| Crystal | Symmetry | Method | g(E_F) [per eV per atom] |
|---|---|---|---|
| Ga5 La2 Pd4 | Fmmm | r2SCAN | 0.34 |
| La1 Se3 Yb1 | Cmcm | r2SCAN+rVV10 | 0.30 |